With r2SCAN, we obtain for ScPtZn3 intermetallic (P2_1/m) an interband ε2 (0.5 eV) of 24, an interband ε2 (0.75 eV) of 39, an interband ε2 (1 eV) of 40, an interband ε2 (1.25 eV) of 47, an interband ε2 (1.5 eV) of 42 and an interband ε2 (2 eV) of 22.
With r2SCAN, we obtain for Nd4Si2O7Se3 (I4_1/amd) (remark: 4f levels left out) an energy above hull of 0.0 meV/atom and a density of 6.13 g/cm³.
With r²SCAN+rVV10, we obtain for Bi3AsTe6 (R3m) an electron mass (in the ab plane) of 0.25 m_e and an electron mass (along c) of 1.3 m_e.
Calculations on C13H15AlN2 (P-1) with r²SCAN+rVV10 yield an electron density of states mass of 5.1 m_e, an effective density of conduction states at 300 K of 2.9e+20 per cm³, a distance to the next conduction band of 0.30 eV, a hole mass of 3.6 m_e, a hole density of states mass of 3.6 m_e and an effective density of valence states at 300 K of 1.7e+20 per cm³.
With r2SCAN, we obtain for ZrTaMn2 intermetallic (P4/mmm) an interband ε2 (3 eV) of 25 and an interband ε2 (5 eV) of 12.
Calculations on silver uranium vanadium oxide (AgUVO6) (P2_1/c) with r2SCAN yield an electrons per atom (filled shells, V 3d) of 2.9, a band centre from the valence band top (filled shells, V 3d) of -3.88 eV, an electrons per atom (filled shells, O 2p) of 4.6 and a band centre from the valence band top (filled shells, O 2p) of -2.92 eV.
With r2SCAN, we obtain for Hf3Cu4Si4 (Immm) an elastic constant (C44) of 73.4 GPa, an elastic constant (C55) of 86.9 GPa and an elastic constant (C66) of 131 GPa.
With r²SCAN+U+rVV10, we obtain for TlMnSnBr5 (C2/c) an electrons per atom (filled shells, Tl 6s) of 2.0, a band centre from the valence band top (filled shells, Tl 6s) of -4.16 eV, an electrons per atom (filled shells, Tl 6p) of 0.8, an electrons per atom (filled shells, Mn 3d) of 5.2, a band centre from the valence band top (filled shells, Mn 3d) of -3.83 eV and an electrons per atom (filled shells, Sn 5s) of 2.0.
With r2SCAN, we obtain for tantalum niobium boride (TaNb2B6) (P6/mmm) an electrons per atom (filled shells, Ta 5d) of 3.9, a band centre from the Fermi level (filled shells, Ta 5d) of -4.88 eV, an electrons per atom (filled shells, Nb 4d) of 4.1, a band centre from the Fermi level (filled shells, Nb 4d) of -4.61 eV, an electrons per atom (filled shells, B 2p) of 2.5 and a band centre from the Fermi level (filled shells, B 2p) of -6.42 eV.
With r2SCAN, we obtain for Y2Au4GaAl3 intermetallic (P-4m2) an interband ε2 (0.5 eV) of 58, an interband ε2 (0.75 eV) of 32, an interband ε2 (1 eV) of 26, an interband ε2 (1.25 eV) of 22, an interband ε2 (1.5 eV) of 18 and an interband ε2 (2 eV) of 12.
With r2SCAN, we obtain for MnRu2 intermetallic (C2/m) a shear modulus of 125 GPa, a Young's modulus of 313 GPa, a Poisson ratio of 0.25, a density of 10.6 g/cm³, a hydrostatic bulk modulus of 208 GPa and a universal anisotropy index of 0.11.
Calculations on C7H8N2O3S (P-1) with r²SCAN+rVV10 yield a bulk modulus of 17 GPa.
Calculations on Rb2HgCl2F2 (I4/mmm) with r²SCAN+rVV10 yield a field gradient Vzz (Rb) of 1.51 ×10²¹ V/m², a field gradient's asymmetry (Rb) of 0.00, a quadrupole coupling size (Rb) of 4.89 MHz, a highest NQR line (Rb) of 2.44 MHz, a field gradient Vzz (Cl) of 12.3 ×10²¹ V/m² and a field gradient's asymmetry (Cl) of 0.00.
Calculations on Er2Co2Al (Immm) with r2SCAN (remark: metallic, and in good metals electrons carry most of the heat) yield a bulk over shear modulus of 2.63, a longitudinal sound speed of 3.94 km/s, a transverse sound speed of 1.98 km/s, a mean sound speed of 2.22 km/s, a Debye temperature of 252 K and a minimum lattice thermal conductivity of 0.64 W/(m K).
Calculations on SrCaCdBi2 intermetallic (Cmc2_1) with HSE06 yield a calculated least direct gap of 0.40 eV and a calculated band gap with spin-orbit coupling of 0.00 eV.
With r2SCAN, we obtain for HfCuAu2 intermetallic (Pmmn) a colour CIELAB (L*) of 77, a colour CIELAB (a*) of 1, a colour CIELAB (b*) of 6 and a colour CIELAB (C*) of 6.